Computed values

monoclinic HfO2 (P21/c), Ba on Hf's site next to N on O's site, charge +2, spin 1/2, on the O site with 3 Hf at a mean 2.08 Å, about C1 symmetry, nucleus: O with 3 Hf at 2.06 to 2.10 Å, 2.53 Å from the atom with the most spin; DFT-HSE06; p-orbital spin population in the atom's PAW sphere: 0.020 electrons
baddeleyite (ZrO2), cobalt incorporated on the zirconium sublattice (Co_Zr), charge +2, spin 5/2, about C1 symmetry, nucleus: O with 1 Co at 1.92 Å and 3 Zr at 2.21 to 2.40 Å, 1.92 Å from the atom with the most spin; DFT-HSE06 (remark: a lower, rearranged state exists; the ground state is unsure); p-orbital spin population in the atom's PAW sphere: 0.046 electrons